Computed values

crystal & system & functional & remark & log10 of the reverse rate constant in s⁻¹ at 300 °C, per site at unit coverages \\
\hline
HCOOH* → CHOH* + O* step on ruthenium(0001) carrying 1.3 preadsorbed 1,3-cyclohexadiene (chd) molecules per nm² & 1.59 nm² cell, chd: 1,3-cyclohexadiene & harmonic transition-state theory on RPBE//rev-vdW-DF2 & an adsorbed state may be short-lived; the search may have missed a lower arrangement of the layer & 3.0 \\
the reaction CH3CH2I* → CH3CHI* + H* on Mo(110) precovered with 5.3 I per nm² & 1.12 nm² cell & harmonic transition-state theory on r²SCAN+rVV10//rev-vdW-DF2 & the same calculation in rev-vdW-DF2 missed its lab check on clean surfaces' barriers; the layer rearranges into a higher form than its reference, and a lower one may exist; the barrier may be too high, as the path starts above the reactants' lowest state & 6.7 \\
hydrogen loss from adsorbed CHCHCHCHCCHCH (CHCHCHCHCCHCH* → CHCHCCHCHCHC* + H*) on the Ni/Si-terminated NiSi(010) slab with bulk axes b < a < c & - & harmonic transition-state theory on optB88-vdW//rev-vdW-DF2 & the same calculation in rev-vdW-DF2 missed its lab check on barriers; the surface itself rearranges & -1.0 \\